DFT results

- Cu at the Σ7 (321)[-111] symmetric tilt grain boundary in fcc Rh, 1.23 solute atoms per nm²: PBEsol (remark: the same calculation in r2SCAN missed its lab check) most negative segregation energy among the sites, from the most stable site in bulk Rh (negative = attractive) -0.26 eV